Relaxed structures from a DFT study of the etch step Cl(g) → Cl (on its neighbour Si), with the surface's C-Si (the named bond) parted (the first reaction of Cl• near the C-Si dimer bond of (*Si)2(*SiCl)CCl; C in place of the reacting Si atom) on Si(100)-(2×1), with one Cl on each dimer atom

They can include metastable forms and reference structures, such as a clean host or a free molecule. Learned potentials proposed many of the starting structures, and made any amorphous part.

A slab (CCl9H16Si55, net moment 1 μB), relaxed in r2SCAN+rVV10 with the first 32 atoms held:
81
Lattice="10.8715 0 0 0 10.8715 0 0 0 27.5" pbc="T T F"
H 0.805 0.805 6.004
H 6.24 0.804 6
H 1.913 1.913 6.004
H 7.35 1.914 6
H 3.523 3.523 6.004
H 8.958 3.522 6
H 4.63 4.63 6.004
H 10.068 4.632 6
H 0.804 6.24 6
H 6.241 6.241 6.004
H 1.914 7.35 6
H 7.348 7.348 6.004
H 3.522 8.958 6
H 8.959 8.959 6.004
H 4.632 10.068 6
H 10.066 10.066 6.004
Si 0 0 6.927
Si 5.436 0 6.927
Si 2.718 2.718 6.927
Si 8.154 2.718 6.927
Si 0 5.436 6.927
Si 5.436 5.436 6.927
Si 2.718 8.154 6.927
Si 8.154 8.154 6.927
Si 4.077 1.359 8.286
Si 9.513 1.359 8.286
Si 1.359 4.077 8.286
Si 6.795 4.077 8.286
Si 4.077 6.795 8.286
Si 9.513 6.795 8.286
Si 1.359 9.513 8.286
Si 6.795 9.513 8.286
Si 8.135 0.018 9.646
Si 5.474 2.679 9.624
Si 10.835 2.746 9.646
Si 2.69 5.464 9.635
Si 0.01 8.143 9.642
Si 5.405 8.193 9.647
Si 8.192 5.41 9.652
Si 2.744 10.834 9.652
Si 1.333 1.339 10.897
Si 4.089 4.062 10.865
Si 6.816 6.824 10.895
Si 9.508 9.517 10.942
Si 6.799 1.352 11.081
Si 9.527 4.085 11.124
Si 1.346 6.809 11.066
Si 4.07 9.503 11.128
Si 2.717 2.7 12.16
Si 5.449 5.439 12.154
Si -0.001 0.003 12.263
Si 8.148 8.157 12.265
Si 5.435 0.025 12.506
Si 8.134 2.714 12.496
Si 0.053 5.453 12.517
Si 2.701 8.104 12.518
Si 9.617 1.34 13.745
Si 3.977 1.486 13.714
Si 1.651 4.101 13.693
Si 6.68 4.178 13.695
Si 4.052 6.504 13.691
Si 9.451 6.867 13.75
Si 6.813 9.412 13.751
Si 1.291 9.58 13.754
C 3.219 4.937 14.538
Si 4.643 3.522 14.762
Si 2.219 0.53 14.944
Si 0.591 2.322 14.939
Si 7.63 5.934 14.934
Si 5.835 7.555 14.936
Si 10.35 8.679 14.971
Si 8.636 10.391 14.952
Cl 2.614 5.533 16.15
Cl 5.047 3.333 16.778
Cl 2.779 0.04 16.856
Cl 8.107 0.045 16.87
Cl 0.032 2.79 16.855
Cl 8.131 5.4 16.855
Cl 5.371 8.061 16.873
Cl 10.824 8.204 16.915
Cl 3.194 3.174 18.879

A slab (CCl9H16Si55, net moment 1 μB), relaxed in r2SCAN+rVV10 with the first 32 atoms held:
81
Lattice="10.8715 0 0 0 10.8715 0 0 0 27.5" pbc="T T F"
H 0.805 0.805 6.004
H 6.24 0.804 6
H 1.913 1.913 6.004
H 7.35 1.914 6
H 3.523 3.523 6.004
H 8.958 3.522 6
H 4.63 4.63 6.004
H 10.068 4.632 6
H 0.804 6.24 6
H 6.241 6.241 6.004
H 1.914 7.35 6
H 7.348 7.348 6.004
H 3.522 8.958 6
H 8.959 8.959 6.004
H 4.632 10.068 6
H 10.066 10.066 6.004
Si 0 0 6.927
Si 5.436 0 6.927
Si 2.718 2.718 6.927
Si 8.154 2.718 6.927
Si 0 5.436 6.927
Si 5.436 5.436 6.927
Si 2.718 8.154 6.927
Si 8.154 8.154 6.927
Si 4.077 1.359 8.286
Si 9.513 1.359 8.286
Si 1.359 4.077 8.286
Si 6.795 4.077 8.286
Si 4.077 6.795 8.286
Si 9.513 6.795 8.286
Si 1.359 9.513 8.286
Si 6.795 9.513 8.286
Si 8.134 0.019 9.648
Si 5.476 2.679 9.625
Si 10.833 2.747 9.646
Si 2.693 5.462 9.636
Si 0.01 8.143 9.641
Si 5.406 8.192 9.646
Si 8.191 5.41 9.651
Si 2.743 10.834 9.652
Si 1.331 1.339 10.896
Si 4.094 4.062 10.868
Si 6.813 6.821 10.894
Si 9.509 9.519 10.943
Si 6.8 1.354 11.085
Si 9.521 4.081 11.125
Si 1.346 6.809 11.062
Si 4.071 9.503 11.125
Si 2.719 2.697 12.155
Si 5.46 5.434 12.163
Si 10.869 0.006 12.267
Si 8.144 8.156 12.262
Si 5.434 0.026 12.505
Si 8.131 2.718 12.509
Si 0.052 5.448 12.51
Si 2.7 8.104 12.513
Si 3.982 1.491 13.71
Si 1.651 4.099 13.683
Si 6.663 4.165 13.722
Si 4.047 6.501 13.683
Si 9.457 6.868 13.741
Si 9.615 1.339 13.754
Si 6.812 9.414 13.75
Si 1.292 9.579 13.753
C 3.21 4.941 14.529
Si 4.628 3.519 14.796
Si 2.223 0.531 14.936
Si 0.599 2.323 14.935
Si 7.621 5.949 14.921
Si 5.819 7.561 14.93
Si 10.349 8.678 14.971
Si 8.635 10.388 14.96
Cl 2.579 5.574 16.122
Cl 4.879 3.269 16.805
Cl 2.762 0.04 16.859
Cl 8.111 0.039 16.874
Cl 0.074 2.798 16.859
Cl 8.186 5.521 16.869
Cl 5.361 8.067 16.868
Cl 10.822 8.197 16.914
Cl 7.895 3.364 18.664

A slab (CCl9H16Si55, net moment 1 μB), relaxed in r2SCAN+rVV10 with the first 32 atoms held:
81
Lattice="10.8715 0 0 0 10.8715 0 0 0 27.5" pbc="T T F"
H 0.805 0.805 6.004
H 6.24 0.804 6
H 1.913 1.913 6.004
H 7.35 1.914 6
H 3.523 3.523 6.004
H 8.958 3.522 6
H 4.63 4.63 6.004
H 10.068 4.632 6
H 0.804 6.24 6
H 6.241 6.241 6.004
H 1.914 7.35 6
H 7.348 7.348 6.004
H 3.522 8.958 6
H 8.959 8.959 6.004
H 4.632 10.068 6
H 10.066 10.066 6.004
Si 0 0 6.927
Si 5.436 0 6.927
Si 2.718 2.718 6.927
Si 8.154 2.718 6.927
Si 0 5.436 6.927
Si 5.436 5.436 6.927
Si 2.718 8.154 6.927
Si 8.154 8.154 6.927
Si 4.077 1.359 8.286
Si 9.513 1.359 8.286
Si 1.359 4.077 8.286
Si 6.795 4.077 8.286
Si 4.077 6.795 8.286
Si 9.513 6.795 8.286
Si 1.359 9.513 8.286
Si 6.795 9.513 8.286
Si 8.134 0.019 9.648
Si 5.475 2.678 9.625
Si 10.833 2.748 9.646
Si 2.691 5.461 9.636
Si 0.01 8.145 9.642
Si 5.407 8.192 9.646
Si 8.191 5.411 9.652
Si 2.744 10.834 9.651
Si 1.333 1.341 10.894
Si 4.091 4.059 10.868
Si 6.815 6.824 10.896
Si 9.505 9.516 10.944
Si 6.799 1.352 11.085
Si 9.522 4.083 11.125
Si 1.345 6.807 11.061
Si 4.073 9.504 11.124
Si 2.72 2.692 12.163
Si 5.456 5.434 12.154
Si 10.868 0.011 12.263
Si 8.146 8.157 12.269
Si 5.437 0.022 12.511
Si 8.127 2.719 12.505
Si 0.049 5.454 12.512
Si 2.706 8.101 12.508
Si 3.988 1.49 13.724
Si 1.652 4.107 13.681
Si 6.662 4.171 13.708
Si 4.055 6.503 13.682
Si 1.286 9.567 13.738
Si 9.611 1.342 13.752
Si 9.447 6.862 13.752
Si 6.813 9.411 13.76
C 3.211 4.945 14.527
Si 4.633 3.528 14.796
Si 2.202 0.531 14.92
Si 0.592 2.336 14.931
Si 7.624 5.928 14.935
Si 5.831 7.551 14.938
Si 10.351 8.674 14.971
Si 8.64 10.389 14.963
Cl 2.575 5.577 16.119
Cl 4.885 3.287 16.805
Cl 8.128 0.035 16.882
Cl 0.091 2.791 16.871
Cl 8.119 5.385 16.855
Cl 5.356 8.062 16.864
Cl 10.84 8.207 16.914
Cl 2.625 10.833 16.866
Cl 4.836 0.246 18.576
